First-principles data

Rb2HgPb in Cmcm was studied in DFT (r2SCAN), where its principal component of the electric field gradient at the rubidium site equals -1.78 ×10²¹ V/m², its EFG asymmetry (Rb) equals 0.58, its size of the Rb NMR quadrupolar coupling C_Q equals 5.74 MHz, its maximum rubidium nuclear quadrupole resonance (NQR) frequency equals 3.03 MHz, its principal component of the electric field gradient at the lead site equals -25.1 ×10²¹ V/m² and its EFG asymmetry (Pb) equals 0.38.
CsK4GaO4 in Pbca was studied in DFT (r2SCAN), where its 5p orbital population per Cs atom (occupied states) equals 5.9, its Cs 5p-band center vs. VBM (occupied states) equals -7.99 eV, its 3p orbital population per K atom (occupied states) equals 6.0, its K 3p-band center vs. VBM (occupied states) equals -12.80 eV, its 4s orbital population per Ga atom (occupied states) equals 0.8 and its Ga 4s-band center vs. VBM (occupied states) equals -7.13 eV.
Within r²SCAN+U, RbIn2PuBr6 in R3 is found to have an E_VBM − E_VBM(opposite spin) of 0.14 eV and a conduction band edge splitting ΔE_c between spin channels of 1.70 eV.
LaPt3Ga2 in P6/mmm was studied in DFT (r2SCAN), where its imaginary part of the interband dielectric function at 0.5 eV equals 38, its imaginary part of the interband dielectric function at 0.75 eV equals 43, its imaginary part of the interband dielectric function at 1 eV equals 29, its imaginary part of the interband dielectric function at 1.25 eV equals 19, its imaginary part of the interband dielectric function at 1.5 eV equals 12 and its imaginary part of the interband dielectric function at 2 eV equals 12.